| formula | symmetry | system | theory | remark | result |
|---|---|---|---|---|---|
| diffusion of the interstitial C along the coincidence interface of C54 TiSi2(001) with two sheets of graphene | - | matched at 1:4 surface cells, rotated by 0.1°, graphene strained by -2.8% and -3.4%, with a the shortest axis and c the longest | rev-vdW-DF2 | the same calculation in r2SCAN missed its lab check; an idealized interface; a path might leave an antisite behind; some host atoms leave their sites in the lowest form | ΔEm ([110]) 1.55 eV; in-plane migration barrier perpendicular to [110] 1.55 eV; migration barrier along the easiest direction, referenced to bulk 0.70 eV; migration barrier in the easiest direction minus the bulk's, plus the segregation energy -0.72 eV |
| amorphous gallium-zinc oxide (5:1 Ga:Zn) | - | O atom (bonded to 3 Ga at 1.86 to 1.89 Å), defect-free, melt-quenched sample 8 | r2SCAN with semicore states | such values missed their lab check; a learned potential made the glass | ¹⁷O quadrupole coupling constant (C_Q) 5.58 MHz |
| Mo(N(CH3)2)4 on Si-terminated Mo5Si3(110) | - | - | optB88-vdW//rev-vdW-DF2 | the same calculation in rev-vdW-DF2 missed its lab check on binding energies; some starts fell apart, so it may be short-lived | ΔG of adsorption at 200 °C and a pressure of 10 Pa, harmonic adsorbate model -0.78 eV; ΔG of adsorption at 300 °C and a pressure of 10 Pa, harmonic adsorbate model -0.42 eV; ΔG of adsorption at 400 °C and a pressure of 10 Pa, harmonic adsorbate model -0.07 eV |
| reaction Ni(Me-amd)* → Ni* + Me-amd* on Ni/Si-terminated NiSi(010) (axes b < a < c) | - | Me-amd: N,N'-dimethylacetamidinate | optB88-vdW//rev-vdW-DF2 | this method puts whole depositions too far uphill | reaction energy with each species adsorbed separately -0.26 eV |
| disilicon dinitride oxide | Cmc21 | Co replacing Si, charge 0, spin 5/2, about C1 symmetry, nucleus: Si with 1 O at 1.60 Å and 3 N at 1.72 to 1.73 Å, 3.21 Å from the atom with the most spin | DFT-HSE06 | the isotropic part lacks core polarization | ²⁹Si HFC Axx (principal value of smallest magnitude) -2.36 MHz; middle principal silicon-29 HFC value by magnitude -2.45 MHz; silicon-29 hyperfine interaction along the principal axis of strongest coupling -5.08 MHz |
| 3C-silicon carbide | F-43m | B replacing C, overall spin moment 1 μB when the defect charge is 0, 0 μB when it is -1 | HISS | such barriers missed their lab check, and real ones can be far lower | classical electron trapping barrier from configuration-coordinate potential energy curves, defect charge 0 before capture 0.71 eV; electron capture barrier from Marcus theory (initial charge state 0) 0.93 eV; Marcus barrier for hole capture in charge state -1 0.08 eV |
| InGaZnO4 (R3m) with Ge on 25% of the Zn sites (3.1×10²¹ cm⁻³) | - | crystal with Ga and Zn in separate layers, periodic array of neutral dopants, at the undoped r2SCAN lattice, site symmetry m, no spin-orbit coupling | HSE06 on r2SCAN geometries | not checked against measurements; the host is distorted throughout the cell; one dopant per cell can't show mixed charge states | free carriers per dopant in the host bands 0.00 |
| rhenium | P63/mmc | unsupported 0.22-nm-thick nanosheet with (0001) faces, made, 1-atomic-layer slab, [1-100] transport direction, 300 K | DFT-r2SCAN | not checked against measurements; the relaxation wasn't fully converged; magnetic here, unlike the bulk, perhaps spuriously | conductance per unit width in the ballistic limit 9.04 G₀/nm; area-specific ballistic conductance G_bal/A 3.14 ×10¹⁵ S/m²; area-normalized ballistic conductance relative to bulk 2.82; CRTA conductivity divided by the bulk value at identical τ 4.38; majority-spin ballistic conductance fraction G_maj/(G_maj + G_min) 47 % |
| a-SiO2 terminated by OH at an areal density of 4.1 nm⁻² | - | gain peak (mostly the O-H stretch of OH bonded to Hf) in the infrared difference spectrum (after less before, reacting groups only, field normal to the surface, 20 cm-1 line width) of the step (O)2HfCl2* + H2O → (O)2HfCl(OH)* + HCl (earlier: HfCl4 binds at O-H and loses Cl as HCl, then the grafted group loses Cl as HCl to another O-H), cell area 1.5 nm² | r2SCAN+rVV10 | not checked against measurements; one small patch, and a learned potential made the glass; the product may have lower forms | IR intensity gained per cell (single-line equivalent at equal height) 74 km/mol |
| molybdenum mononitride | Pnma | lanthanum impurity atoms dissolved, chemical potentials bounded by the elemental phases or spontaneous vacancy formation, competing compounds not considered | PBEsol on r2SCAN geometries | the same calculation in r2SCAN missed its lab check; the perfect host can distort, which makes this less sure; this route is in doubt | activation energy for Mo-vacancy-mediated diffusion at equilibrium under Mo-rich conditions, referenced to the most stable site 3.29 eV; activation energy for Mo-vacancy-mediated diffusion at equilibrium under N-rich conditions, referenced to the most stable site 2.22 eV |
| MoO2Cl2 adsorbate on a tetragonal MoSi2(112) slab with Si termination and a pre-existing Cl adlayer of 4.8 atoms nm⁻² | - | surface cell area 1.24 nm² | rev-vdW-DF2 | the surface itself rearranges; the layer rearranges into a higher form than its reference, and a lower one may exist | shortest bond from adsorbate Mo to surface Mo 3.12 Å |
| amorphous gallium-zinc oxide (2:1 Ga:Zn) | - | Zn atom (bonded to 5 O; 2.90 Å from the defect) at an O vacancy holding two H (charge 0; as two H on metals; the missing O was bonded to 2 Ga and 1 Zn; nearest metals Ga at 1.7 Å, Ga at 1.9 Å, Zn at 2.0 Å, Zn at 3.0 Å and Ga at 3.1 Å) | HSE06 on r2SCAN geometries | such values missed their lab check; a learned potential made the glass | ⁶⁷Zn quadrupolar coupling constant C_Q -10.6 MHz |
| hydrogen-terminated silicon (100)-(2×1) with one hydrogen atom at each end of every dimer | - | band of the Si-H stretch of SiH bonded to three Si (one mode per cell) at the reacting site before the step Si-H* + SiPh(OMe)3 → Si-SiPh(OMe)2* + MeOH, cell area 1.2 nm² | r2SCAN+rVV10 | not checked against measurements | integrated IR absorption intensity per cell, polarised along the surface normal 18 km/mol |
| amorphous indium-zinc oxide (1:2 In:Zn) | - | O atom (bonded to 2 In and 2 Zn; 3.63 Å from the defect) at an O vacancy (charge +2; the missing O was bonded to 4 Zn; nearest metals Zn at 2.0 Å, Zn at 2.4 Å, Zn at 2.8 Å, Zn at 2.8 Å and Zn at 3.1 Å) | DFT-r2SCAN | such values missed their lab check; a learned potential made the glass; includes a lasting rearrangement of the glass | ¹⁷O quadrupole coupling constant (C_Q) 1.25 MHz; asymmetry ηQ of the quadrupole coupling tensor 0.44 |
| monoclinic (P21/c) Hf0.5Zr0.5O2 with Mg on 6.25% of the cation sites and compensating vacancies on 3.12% of the O sites | - | clamped to the polar phase's (001) plane at 0% biaxial strain, in its own lowest orientation, one quasi-random Hf15Zr15Mg2O62 cell | r2SCAN+rVV10 | not checked against measurements | energy relative to the polar orthorhombic Pca2_1 film -32.6 meV per formula unit |
| Hf(NEtMe)4 adsorbed on bare MgO(100) | - | undissociated, 0.71 molecules/nm² | r2SCAN+rVV10 | - | net Bader charge of the adsorbate -0.26 e; ΔE_vac on adsorption -0.03 eV |